DFT results

Formula; Case; Functional; Remark; Reacting C···H separation at the transition state [angstrom]; Reacting H···Ru separation at the transition state [angstrom]; Reacting C···Ru separation at the transition state [angstrom]
bare Ru(0001) surface; "reaction Hf(OtBu)4 → C16H35HfO4* + H* (by C-H scission; Hf(OtBu)4 = tetrakis(tert-butoxo)hafnium) at a full inhibitor layer of ethanol (bound by EtOH → C2H5O* + ½ H2; 5.7 per nm²), less one molecule per cell,, 1.57 nm² supercell"; r2SCAN+rVV10; "an unconfirmed saddle; the inhibitors move aside, over an unknown barrier"; 1.57; 1.69; 2.27